First-principles data

At the rev-vdW-DF2 level, CHOH adsorbed on Ru(0001) precovered with 4.9 C2H5 per nm² (1.02 nm² cell) (remark: the layer rearranges into a higher form than its reference, and a lower one may exist; an adsorbed state may be short-lived; the layer has a lower arrangement that the search missed; the search may have missed a lower arrangement of the layer) shows a net atoms-in-molecules (AIM) charge of the adsorbate of -0.41 e, a work function change upon adsorption, ΔΦ of 0.25 eV and a highest harmonic wavenumber of the adsorbate of 3578 cm⁻¹.
According to rev-vdW-DF2, BH3* on Cl-precovered Ir(111), 7.8 Cl nm⁻² (1.03 nm² cell) (remark: the layer rearranges into a higher form than its reference, and a lower one may exist; the search may have missed a lower arrangement of the layer) has a net atoms-in-molecules (AIM) charge of the adsorbate of 0.23 e, a work function change upon adsorption, ΔΦ of -0.05 eV and a highest harmonic wavenumber of the adsorbate of 2540 cm⁻¹.
According to rev-vdW-DF2, HCO(ads) on Rh(211) with an initial EtCp coverage of 1.7 per nm² (1.78 nm² cell) has a net atoms-in-molecules (AIM) charge of the adsorbate of -0.33 e, a work function change upon adsorption, ΔΦ of 0.00 eV and a highest harmonic wavenumber of the adsorbate of 2804 cm⁻¹.
At the r2SCAN+rVV10 level, SiH2Cl2 adsorbed on bare amorphous Al2O3 (coverage 0.90 per nm², intact) (remark: one small patch, and a learned potential made the glass; at best metastable, as a reacted form is lower in r2SCAN+rVV10) shows a net QTAIM charge of the adsorbate of 0.00 e and a vacuum-level change caused by the adsorbate of -0.44 eV.
According to rev-vdW-DF2, SiCl4 adsorbed on Si-terminated PtSi(011) (axes b < a < c) precovered with 3.8 CH3 per nm² (1.58 nm² cell) has a net atoms-in-molecules (AIM) charge of the adsorbate of -0.04 e, a work function change upon adsorption, ΔΦ of 0.06 eV and a highest harmonic wavenumber of the adsorbate of 586 cm⁻¹.
At the r2SCAN+rVV10 level, NO on Si0.5Ge0.5(100)-(2×1):Cl, one Cl on every dimer atom (coverage 0.82 per nm², intact) (remark: the gap nearly closes, so it's sensitive to the cell and method; one random arrangement of the alloy; at best metastable, as a reacted form is lower in r2SCAN+rVV10) shows a net QTAIM charge of the adsorbate of 0.00 e, a vacuum-level change caused by the adsorbate of -0.08 eV and a size of the Hirshfeld-partitioned spin moment on the adsorbed species of 0.94 μB.
According to rev-vdW-DF2, adsorbed RhF6 on RhAl(110) (mixed Al/Rh termination, CH3CH(CH2)CH3 precoverage 3.0 nm⁻²) (1.01 nm² cell) (remark: it may split as it lands) has a net atoms-in-molecules (AIM) charge of the adsorbate of -2.56 e, a work function change upon adsorption, ΔΦ of 1.53 eV and a highest harmonic wavenumber of the adsorbate of 597 cm⁻¹.
At the rev-vdW-DF2 level, SiHOCH(CH3)2(ads) on Ti5Si3(0001) with Si/Ti termination (remark: the program warned about an electronic state) shows a net atoms-in-molecules (AIM) charge of the adsorbate of -0.87 e, a ΔWF on adsorption, 1.44 nm² per adsorbate of -0.35 eV and a highest harmonic wavenumber of the adsorbate of 3024 cm⁻¹.
According to rev-vdW-DF2, atomic Mo adsorbed on Si-terminated Mo3Si(110) precovered with 11.8 Si per nm² (1.35 nm² cell) (remark: the surface itself rearranges) has a net atoms-in-molecules (AIM) charge of the adsorbate of 0.23 e, a work function change upon adsorption, ΔΦ of 0.00 eV and a highest harmonic wavenumber of the adsorbate of 209 cm⁻¹.
At the r2SCAN+rVV10 level, CoCp(CO)2 adsorbed on bare MgO(100) (coverage 0.71 per nm², intact) shows a net QTAIM charge of the adsorbate of -0.08 e and a vacuum-level change caused by the adsorbate of -0.61 eV.
At the rev-vdW-DF2 level, atomic Cl adsorbed on Si-terminated MnP-type RhSi(011) (axes b < a < c) precovered with 4.4 PF3 per nm² (1.58 nm² cell) shows a net atoms-in-molecules (AIM) charge of the adsorbate of -0.68 e, a work function change upon adsorption, ΔΦ of 0.08 eV and a highest harmonic wavenumber of the adsorbate of 315 cm⁻¹.
At the rev-vdW-DF2 level, NiCl adsorbed on Ni/Si-terminated NiSi(111) precovered with 3.5 N(CH3)2 per nm² (1.16 nm² cell) shows a net atoms-in-molecules (AIM) charge of the adsorbate of -0.77 e, a work function change upon adsorption, ΔΦ of 0.61 eV and a highest harmonic wavenumber of the adsorbate of 351 cm⁻¹.
According to rev-vdW-DF2, H2O* on Cl-precovered Mo(110), 8.9 Cl nm⁻² (1.12 nm² cell) has a net atoms-in-molecules (AIM) charge of the adsorbate of -0.01 e, a work function change upon adsorption, ΔΦ of -0.20 eV and a highest harmonic wavenumber of the adsorbate of 3751 cm⁻¹.
At the r2SCAN+rVV10 level, C2H4 on the rutile TiO2 (110) surface, bare (coverage 0.87 per nm², intact) shows a net QTAIM charge of the adsorbate of 0.06 e and a vacuum-level change caused by the adsorbate of -0.31 eV.
According to rev-vdW-DF2, SiHCl2 adsorbed on Ru/Si-terminated CsCl-type RuSi(110) precovered with 16.5 Ru per nm² (0.97 nm² cell) (remark: the surface itself rearranges; the program warned about an electronic state; an adsorbed state may be short-lived) has a net atoms-in-molecules (AIM) charge of the adsorbate of 0.02 e, a work function change upon adsorption, ΔΦ of -0.36 eV and a highest harmonic wavenumber of the adsorbate of 2121 cm⁻¹.
According to rev-vdW-DF2, adsorbed SiH2I on CoSi(100) (mixed Co/Si termination, PF3 precoverage 4.3 nm⁻²) (1.17 nm² cell) has a net atoms-in-molecules (AIM) charge of the adsorbate of 0.11 e, a work function change upon adsorption, ΔΦ of 0.19 eV and a highest harmonic wavenumber of the adsorbate of 2163 cm⁻¹.